Simulation summary

formula; case; functional; remark; result
tetragonal (P42/nmc) ZrO2 with La on 3.12% of the cation sites, Sc on 3.12% of the cation sites and compensating vacancies on 1.56% of the O sites; stress-free, one quasi-random Zr30LaScO63 cell; r2SCAN+rVV10; -; volume per cation site 33.84 Å³
(Zn, Si)-codoped w-Al0.75Sc0.25N with Zn on 4.17% and Si on 4.17% of cation sites; σ = 0, Al32Sc12Si2Zn2N48 SQS (one configuration), lowest path found for P reversal of 48 f.u., no constraint on the path; r2SCAN+rVV10; -; "volume per cation site (at the transition state) 22.66 Å³; c/a ratio (at the transition state) 1.532; theoretical band gap (at the transition state) 2.81 eV"
(Mg, Ge)-codoped w-AlN with Mg on 16.7% and Ge on 16.7% of cation sites; unstressed, one Al32Mg8Ge8N48 SQS, uniform polarity inversion across the flat-layer hexagonal state; r2SCAN+rVV10; -; "volume per cation site (at the transition state) 20.34 Å³; c/a ratio (at the transition state) 1.281; theoretical band gap (at the transition state) 2.23 eV"
polar orthorhombic HfO2 (space group Pca2_1) with 6.25% of the cations replaced by Ba and 6.25% by W; σ = 0, Hf28Ba2W2O64 SQS (one configuration), homogeneous P reversal through P4_2/nmc; r2SCAN+rVV10; -; "volume per cation site (at the transition state) 34.49 Å³; theoretical band gap (at the transition state) 3.12 eV"
polar orthorhombic (Pca21) ZrO2 with Ti on 12.5% of the cation sites; clamped to the polar phase's (001) plane at +2% biaxial strain, in its own lowest orientation, one quasi-random Zr28Ti4O64 cell; r2SCAN+rVV10; -; "volume per cation site 34.20 Å³; mean in-plane stress (positive if tensile) 3.7 GPa"
wurtzite ZnO with Be on 8.33% of the cation sites; (0001) film at +1% biaxial strain, one quasi-random Zn44Be4O48 cell, uniform polarization reversal through the layered hexagonal structure; r2SCAN+rVV10; -; "volume per cation site (at the transition state) 21.50 Å³; c/a ratio (at the transition state) 1.501; theoretical band gap (at the transition state) 1.60 eV"
antipolar orthorhombic Hf0.5Zr0.5O2 (Pbca) with 3.12% of the cations replaced by Al and 1.56% of the anions by H; unstressed, disorder represented by a single Zr16Hf15AlO63H quasirandom cell; r2SCAN+rVV10; -; volume per cation site 32.99 Å³
polar orthorhombic Hf0.5Zr0.5O2 (space group Pca2_1) with 12.5% of the cations replaced by Al and 6.25% by W; stress-free boundary conditions, one quasirandom Hf13Zr13Al4W2O64 simulation cell, whole-cell polarization switching that swaps polar and spacer layers; r2SCAN+rVV10; another path to the same state is lower; "volume per cation site (at the transition state) 34.16 Å³; theoretical band gap (at the transition state) 3.05 eV"
ZnO, layered hexagonal, buckling suppressed by constraint, cation-site dopants Li (4.17%) and Al (4.17%); unstressed, disorder represented by a single Zn44Li2Al2O48 quasirandom cell; r2SCAN+rVV10; -; "volume per cation site 22.12 Å³; c/a ratio 1.300"
tetragonal (P42/nmc) Hf0.5Zr0.5O2 with Mg on 3.12% of the cation sites and Ta on 6.25% of the cation sites; stress-free, one quasi-random Zr15Hf14Ta2MgO64 cell; r2SCAN+rVV10; "the tetragonal cell is distorted, and is tetragonal only on average; the atoms moved further after the cell was relaxed, which leaves some stress"; volume per cation site 33.21 Å³
GaN, layered hexagonal, buckling suppressed by constraint, cation-site dopants Zn (8.33%) and Si (8.33%); +2% biaxial strain relative to the wurtzite phase's (0001) plane, one Ga40Zn4Si4N48 SQS cell; r2SCAN+rVV10; -; "volume per cation site 21.69 Å³; c/a ratio 1.493; mean in-plane stress (positive if tensile) -8.2 GPa"
polar o-phase of ZrO2 (Pca2₁); -3% biaxial strain relative to the polar phase's (011) plane, lowest-energy orientation for this phase; r2SCAN+rVV10; -; "volume per cation site 32.84 Å³; mean polar displacement of the anions from their fluorite sites 0.304 Å; mean in-plane stress (positive if tensile) -11.8 GPa"
polar orthorhombic (Pca21) HfO2 with S on 1.56% of the anion sites; stress-free, Hf32O63S cell, uniform polarization reversal through the tetragonal structure; r2SCAN+rVV10; the tetragonal structure is no minimum here, so the path may pass by others; "volume per cation site (at the transition state) 33.54 Å³; theoretical band gap (at the transition state) 4.23 eV"
wurtzite GaN with Ca on 16.7% of the cation sites and Sn on 16.7% of the cation sites; stress-free, one quasi-random Ga32Ca8Sn8N48 cell, lowest unconstrained path found for polarization reversal in 48 formula units; r2SCAN+rVV10; -; "volume per cation site (at the transition state) 26.03 Å³; c/a ratio (at the transition state) 1.609; theoretical band gap (at the transition state) 0.90 eV"
AlN in the NaCl (B1) structure containing 8.33% lithium and 8.33% phosphorus on the metal sites; unstressed, disorder represented by a single Al40Li4P4N48 quasirandom cell; r2SCAN+rVV10; -; volume per cation site 16.27 Å³
Gd-doped antipolar orthorhombic Pbca HfO2 with 12.5% Gd on the cation sites and 3.12% charge-compensating O vacancies on the O sites; epitaxially strained to the (001) plane of the polar phase at +2% biaxial strain, in its own lowest-energy orientation, single Hf28Gd4O62 SQS; r2SCAN+rVV10; -; "volume per cation site 34.53 Å³; mean in-plane stress (positive if tensile) 5.8 GPa"
zinc blende Al0.67Sc0.33N co-doped with 8.33% Zn and 8.33% Hf on the cation sites; unstressed, disorder represented by a single Al24Sc16Hf4Zn4N48 quasirandom cell; r2SCAN+rVV10; -; volume per cation site 24.26 Å³
rs-AlN with 4.17 cation% Sb; unstressed, disorder represented by a single Al46Sb2N48 quasirandom cell; r2SCAN+rVV10; -; volume per cation site 17.13 Å³
orthorhombic Pca2_1 ZrO2 with Y and Gd on 3.12% and 3.12% of the cation sites and compensating V_O on 1.56% of the O sites; unstressed, disorder represented by a single Zr30YGdO63 quasirandom cell; r2SCAN+rVV10; -; "volume per cation site 34.29 Å³; mean polar displacement of the anions from their fluorite sites 0.271 Å"
GaN, layered hexagonal, buckling suppressed by constraint, cation-site dopants Li (12.5%) and Ta (12.5%); unstressed, disorder represented by a single Ga36Li6Ta6N48 quasirandom cell; r2SCAN+rVV10; -; "volume per cation site 22.57 Å³; c/a ratio 1.384"
Ca-doped wurtzite Zn0.67Mg0.33O with Ca on 4.17% of cation sites; unstressed, one Zn30Mg16Ca2O48 SQS, uniform polarity inversion across the flat-layer hexagonal state; r2SCAN+rVV10; -; "volume per cation site (at the transition state) 22.90 Å³; c/a ratio (at the transition state) 1.330; theoretical band gap (at the transition state) 2.16 eV"
antipolar orthorhombic (Pbca) ZrO2 with Be on 3.12% of the cation sites and compensating vacancies on 1.56% of the O sites; clamped to the polar phase's (111) plane at -2% biaxial strain, in its own lowest orientation, one quasi-random Zr31BeO63 cell; r2SCAN+rVV10; -; "volume per cation site 33.09 Å³; mean in-plane stress (positive if tensile) -5.7 GPa"
polar orthorhombic ZrO2 (space group 29) with cation-site La at 6.25% and compensating O vacancies on 1.56% of the O sublattice; epitaxially strained to the (111) plane of the polar phase at -1% biaxial strain, in its own lowest-energy orientation, single Zr30La2O63 SQS; r2SCAN+rVV10; -; "volume per cation site 34.22 Å³; mean in-plane stress (positive if tensile) -3.4 GPa"
t-phase ZrO2 (P42/nmc) doped with 6.25% Al (cation-site basis) and 3.12% Cl (anion-site basis); unstressed, disorder represented by a single Zr30Al2O62Cl2 quasirandom cell; r2SCAN+rVV10; -; volume per cation site 34.14 Å³
Nd-doped orthorhombic Pbcn HfO2 with 6.25% of cation sites doped and charge-compensating O vacancies on 1.56% of O sites; epitaxially strained to the (111) plane of the polar phase at +2% biaxial strain, in its own lowest-energy orientation, single Hf30Nd2O63 SQS; r2SCAN+rVV10; -; "volume per cation site 36.09 Å³; mean in-plane stress (positive if tensile) 3.4 GPa"
w-AlN with 6.25% Hf and 2.08% compensating vacancies on the cation sublattice; biaxially strained (+1%) (0001) film, single Al44Hf3N48 SQS, coherent polarization reversal through the layered hexagonal phase; r2SCAN+rVV10; -; "volume per cation site (at the transition state) 19.25 Å³; c/a ratio (at the transition state) 1.396; theoretical band gap (at the transition state) 3.18 eV"
GaN in the NaCl (B1) structure containing 12.5% zinc and 12.5% tin on the metal sites; unstressed, disorder represented by a single Ga36Zn6Sn6N48 quasirandom cell; r2SCAN+rVV10; -; volume per cation site 19.58 Å³
polar o-Hf0.5Zr0.5O2 co-doped with cation-site Sc (6.25%) and anion-site H (3.12%); σ = 0, Hf15Zr15Sc2O62H2 SQS (one configuration), lowest path found for P reversal of 32 f.u., no constraint on the path; r2SCAN+rVV10; -; "volume per cation site (at the transition state) 33.15 Å³; theoretical band gap (at the transition state) 4.49 eV"
polar o-HfO2 co-doped with cation-site Al (6.25%) and anion-site H (3.12%); σ = 0, Hf30Al2O62H2 SQS (one configuration), lowest path found for P reversal of 32 f.u., no constraint on the path; r2SCAN+rVV10; -; "volume per cation site (at the transition state) 32.95 Å³; theoretical band gap (at the transition state) 4.91 eV"
In-doped layered hexagonal Zn0.67Mg0.33O with charge-compensating cation vacancies (In on 8.33%, vacancies on 4.17% of cation sites), layers held flat; unstressed, disorder represented by a single Zn26Mg16In4O48 quasirandom cell; r2SCAN+rVV10; -; "volume per cation site 22.74 Å³; c/a ratio 1.252"
wurtzite Al0.67Sc0.33N with Y on 16.7% of the cation sites; (0001) film at -3% biaxial strain, one quasi-random Al24Sc16Y8N48 cell, uniform polarization reversal through the layered hexagonal structure; r2SCAN+rVV10; -; "volume per cation site (at the transition state) 21.98 Å³; c/a ratio (at the transition state) 1.410; theoretical band gap (at the transition state) 1.39 eV"
polar orthorhombic HfO2 (space group 29) with cation-site Sc at 6.25% and compensating O vacancies on 1.56% of the O sublattice; ε = -1% (biaxial), (001) film, Hf30Sc2O63 SQS supercell, uniform P reversal along the tetragonal-mediated path; r2SCAN+rVV10; -; "volume per cation site (at the transition state) 32.65 Å³; theoretical band gap (at the transition state) 4.54 eV"